| Crystal | System | Functional | Remark | Result |
|---|---|---|---|---|
| amorphous SiO2 surface with an OH density of 4.1 nm⁻² | reaction O-H* + (O)2Zr(C5H5)(NMe2)* → (O)3Zr(C5H5)* + HNMe2 (later ligand exchange; following O-H* + ZrCp(NMe2)3 → O-Zr(C5H5)(NMe2)2* + HNMe2 and then O-H* + O-Zr(C5H5)(NMe2)2* → (O)2Zr(C5H5)(NMe2)* + HNMe2; the grafted Zr is bonded to two O of the surface), periodic surface cell, 1.45 nm² | RPBE//r²SCAN+rVV10 | r2SCAN+rVV10 missed its lab check on barriers; may be largely strain; one patch of a glass that a learned potential made | activation energy 0.19 eV; ΔE‡_rev (adsorbed products) 0.14 eV; ΔE‡_overall, largest rise from any state to a subsequent one, desorption step included 0.19 eV |
| Si(111) with one H on each top Si atom | etch step (*Si)GeH3 + HF(g) → *SiH + GeH3F(g) (HF breaking the last Ge-Si back bond), 1.15 nm^2 surface supercell | r²SCAN+rVV10 | this method missed its lab check on barriers | forward activation barrier starting from the adsorbed reactant 1.86 eV; transition-state energy vs. reactants at infinite separation 1.70 eV; barrier for the reverse step, starting from the adsorbed products 1.85 eV |